First-principles data

Formula, Case, Method, Remark, Result
N on O's site with added H near the interface of amorphous Al2O3 on amorphous InGaZnO4, 2.7 Å into the amorphous InGaZnO4 from interface 2, TASK, one site in one model; a metastable level in HSE06; the passivant doesn't stay bonded at the defect; a nearby site is lower; a lower state of another sort isn't counted; includes a wider rearrangement of the stack; an unsure charge correction; the same calculation in HSE06 missed its lab check, (+6/+5) charge transition level above the a-InGaZnO4 VBM 1.10 eV
C_O+H near the a-SiO2/a-InGaZnO4 interface (model 2), 1.9 Å into the amorphous InGaZnO4 from interface 1, HSE06, one site in one model; a metastable level; the glass itself may hold the carrier; its depth differs with its charge; this method missed its lab check, (0/-1) charge transition level above the a-InGaZnO4 VBM 2.11 eV